Computed values

Within r²SCAN, ZrTiMnAl3 in P63mc is found to have a bulk elastic modulus of 113 GPa.